Calculated properties

1. hydroxylated m-HfO₂(1̄11) termination (per nm²: 2.3 terminal OH, 2.3 μ-OH, 2.3 H₂O), Hf atom (in C12H33HfN4; bonded to 4 N, and to 2 O of the surface) of reacted Hf(NEtMe)4 (turned into C12H33HfN4 (with H from the slab, on Hf and O)), adsorbate coverage of 0.76 per nm²: r2SCAN ΔSCF on r2SCAN+rVV10 geometries (remark: not checked against measurements; other products may be lower; less sure for a transition metal in a compound) Hf 4f7/2 binding energy minus that of Hf coordinated to 4 N in gas-phase TEMAHf 0.60 eV, initial-state effect on the Hf 4f7/2 BE shift, referenced to Hf with 4 N neighbours in gas-phase tetrakis(ethylmethylamido)hafnium 1.44 eV, final-state relaxation contribution to the Hf 4f7/2 XPS shift relative to Hf bonded to 4 N in the gas-phase Hf(NEtMe)4 molecule -0.84 eV
2. α-cristobalite SiO2(101) with 4.9 single silanols per nm², Hf atom (in C8H21HfN2S; bonded to 2 N and S, and to 2 O of the surface) of the adsorbed product of the step O-Hf(NEt2)3* + H2S → O-Hf(NEt2)2(SH)* + HNEt2 (earlier: Hf(NEt2)4 binds at O-H and loses NEt2 as HNEt2), coverage 0.61 per nm²: PBEsol ΔSCF on r2SCAN+rVV10 geometries (remark: not checked against measurements; the product may have lower forms; less sure for a transition metal in a compound) core-level Hf 4f7/2 binding-energy shift (relative to Hf bonded to 4 N in gaseous Hf(NEt2)4) 0.90 eV